compound, symmetry, system, functional, remark, heat of formation [eV atom⁻¹]
Ba2Cu2BiAs, P-6m2, 1 + 1 superlattice, HSE, doubtful: it includes the strain energy of another functional's geometry, -0.8